Computed values

compound  symmetry  system  theory  remark  result
ordered Ta0.75Nb0.25S2  P-3m1  atomically thin sheet, 2-layer  r2SCAN+D3(BJ)  -  average nearest-neighbor distance 2.465 Å; thickness d from the bottommost to the topmost atom 8.984 Å; average layer-to-layer distance 5.941 Å
α-chromium  -  (111) slab, d_slab = 6.5 Å  r2SCAN  -  average nearest-neighbor distance 2.297 Å; vertical distance between the film's topmost and bottommost nuclei 5.254 Å; minimum atomic pair distance r_min 2.213 Å
LaNiAlSb  Pmn21  (100) slab, d_slab = 4.2 Å  PBE  -  average nearest-neighbor distance 2.523 Å; vertical distance between the film's topmost and bottommost nuclei 3.267 Å; minimum atomic pair distance r_min 2.402 Å
PtInGa  F-43m  (110) surface, 11.1 Å film  PBE  -  average nearest-neighbor distance 2.669 Å; vertical distance between the film's topmost and bottommost nuclei 9.271 Å; minimum atomic pair distance r_min 2.577 Å
ReFe3  -  thin film exposing the (0001) face, thickness ≈ 10 Å, indexed as {0001} in the underlying hexagonal cell, Os substituted for the outermost Fe  PBEsol  doubtful  average nearest-neighbor distance 2.468 Å; thickness d from the bottommost to the topmost atom 8.297 Å; nearest-neighbor distance between a substituted site and the rest of the film 2.522 Å
RuNiSi4  -  thin film exposing the (101) face, ~13 Å slab cut parallel to {111} of the cubic parent structure, with Ge occupying the outermost Si sites  PBEsol  -  average nearest-neighbor distance 2.314 Å; thickness d from the bottommost to the topmost atom 11.13 Å; nearest-neighbor distance between a substituted site and the rest of the film 2.322 Å
Au2Cu3  C2/m  (001) slab, d_slab = 11.1 Å  PBEsol  -  average nearest-neighbor distance 2.547 Å; vertical distance between the film's topmost and bottommost nuclei 9.386 Å; minimum atomic pair distance r_min 2.496 Å
ordered PtGe0.5Si0.5  Pmc21  (010) slab, d_slab = 12.0 Å  PBEsol  -  average nearest-neighbor distance 2.413 Å; vertical distance between the film's topmost and bottommost nuclei 10.61 Å; minimum atomic pair distance r_min 2.338 Å
MgCuAl2  -  (001) film, about 14 Å thick, with Cd for the outermost Al  PBEsol  -  average nearest-neighbor distance 2.558 Å; thickness d from the bottommost to the topmost atom 13.76 Å; nearest-neighbor distance between a substituted site and the rest of the film 2.659 Å
PdZn  -  thin film exposing the (101) face, ≈9 Å thick, Zn → Mg substitution at the outermost Zn sites  PBE  -  average nearest-neighbor distance 2.629 Å; thickness d from the bottommost to the topmost atom 7.218 Å; nearest-neighbor distance between a substituted site and the rest of the film 2.706 Å
WMo2Ni2  C2/m  (100) surface, 11.9 Å film  PBE  -  average nearest-neighbor distance 2.559 Å; vertical distance between the film's topmost and bottommost nuclei 10.52 Å; minimum atomic pair distance r_min 2.522 Å
Si4H  -  atomically thin sheet, Br substitution at the outermost H sites  PBE  -  average nearest-neighbor distance 2.316 Å; thickness d from the bottommost to the topmost atom 14.71 Å; nearest-neighbor distance between a substituted site and the rest of the film 2.244 Å
CoAgCu3  Imm2  (010) slab, d_slab = 5.4 Å  PBEsol  -  average nearest-neighbor distance 2.500 Å; vertical distance between the film's topmost and bottommost nuclei 3.820 Å; minimum atomic pair distance r_min 2.457 Å
GeSiCSn  R3m  (11-20) slab, d_slab = 7.5 Å  PBE  -  average nearest-neighbor distance 2.061 Å; vertical distance between the film's topmost and bottommost nuclei 6.796 Å; minimum atomic pair distance r_min 1.791 Å
ordered NbAs0.5P0.5  Imm2  (010) slab, d_slab = 3.4 Å  PBE  -  average nearest-neighbor distance 2.450 Å; vertical distance between the film's topmost and bottommost nuclei 4.817 Å; minimum atomic pair distance r_min 2.411 Å
Sc2GaN3  I4/mmm  (001) slab, d_slab = 19.7 Å  PBEsol  -  average nearest-neighbor distance 2.128 Å; vertical distance between the film's topmost and bottommost nuclei 17.37 Å; minimum atomic pair distance r_min 2.087 Å